| compound | symmetry | method | result |
|---|---|---|---|
| Sr3GaO (strontium gallium oxide) | Pm-3m, cubic | PBEsol | Hill-averaged Poisson ratio 0.296; isotropic aggregate V_P 3.974 km/s; speed of sound (shear waves, polycrystal) 2.140 km/s; θ_D from elastic constants 239.5 K |
| Co-Ru compound CoRu7 | Fm-3m, cubic | HSE06 | Hill-averaged Poisson ratio 0.232; isotropic aggregate V_P 7.239 km/s; speed of sound (shear waves, polycrystal) 4.276 km/s; θ_D from elastic constants 601.4 K |
| Mo-Pb compound Mo3Pb | Pm-3n, cubic | HSE06 | Hill-averaged Poisson ratio 0.312; isotropic aggregate V_P 5.447 km/s; speed of sound (shear waves, polycrystal) 2.846 km/s; θ_D from elastic constants 370.2 K |
| Fr4ClBr3 | Pm-3m | vdW-DF2 | Hill-averaged Poisson ratio 0.316; isotropic aggregate V_P 2.055 km/s; speed of sound (shear waves, polycrystal) 1.065 km/s; θ_D from elastic constants 94.89 K |
| Mg3AuN (magnesium gold nitride) | Pm-3m, cubic | HSE06 | Hill-averaged Poisson ratio 0.254; isotropic aggregate V_P 5.099 km/s; speed of sound (shear waves, polycrystal) 2.929 km/s; θ_D from elastic constants 390.0 K |
| V-Mo compound V3Mo5 | Im-3m, cubic | PBEsol | Hill-averaged Poisson ratio 0.333; isotropic aggregate V_P 6.462 km/s; speed of sound (shear waves, polycrystal) 3.233 km/s; θ_D from elastic constants 444.3 K |
| LiZrRhGe (lithium zirconium rhodium germanide) | F-43m, cubic | PBEsol | Hill-averaged Poisson ratio 0.293; isotropic aggregate V_P 5.623 km/s; speed of sound (shear waves, polycrystal) 3.041 km/s; θ_D from elastic constants 411.9 K |
| LaInF6 (lanthanum indium fluoride) | Fm-3m, cubic | vdW-DF3-opt1 | Hill-averaged Poisson ratio 0.347 |